W-on-Hf substitution near the interface between an amorphous HfO$_2$ overlayer and a WSe$_2$ monolayer, at a depth of 3.4 Å in amorphous HfO$_2$ from interface 1, 6-fold coordinated by O / HSE06+D3(BJ) (remark: one site in one model; one charge is only metastable; this method missed its lab check) / vertical level for charge -1 → 0 above the VBM of monolayer WSe$_2$ 0.89 eV / lattice relaxation energy following the vertical -1 → 0 transition 1.15 eV / configuration coordinate displacement ΔQ for the 0/-1 transition 5.4 amu^½ Å
Al(CH$_3$)$_3$* → Al(CH$_3$)$_2$* + CH$_3$* over IrAl(110) terminated by Al and Ir, Cl precoverage 7.8 nm⁻², cell cross-section 1.02 nm^2 / optB88-vdW//rev-vdW-DF2 (remark: the same calculation in rev-vdW-DF2 missed its lab check on clean surfaces' barriers; the layer rearranges into a higher form than its reference, and a lower one may exist; the clean surface was searched harder than the layer; only an estimate, as no saddle converged; it binds differently on the clean surface; the clean surface's value is doubtful) / transition-state energy relative to that on the clean surface, both referenced to the gas phase 1.10 eV
iridium (Fm$\bar{3}$m, cubic), random distribution of I on the Ir sublattice, N$_{defects}$/N$_{sites}$ = 5.8/100, static ions, directional average / PBEsol + Kubo-Greenwood / ρ$_{res}$ 30.0 micro-ohm cm / residual resistivity per unit defect concentration 5.2 μΩ cm per % of sites
indium gallium zinc oxide (P2/m, monoclinic), rhenium at the gallium position (ReGa), Ga and Zn ordered in rows, charge +2, spin 1, about Cs symmetry, nucleus: Re with 5 O at 1.81 to 2.10 Å, part of the defect and with the most spin / r²SCAN on HSE06 geometries (remark: transition-metal guests' couplings missed their lab check; the orbital term is left out, and may be large) / anisotropic ¹⁸⁷Re hyperfine constant b (A∥ = a + 2b) 105 MHz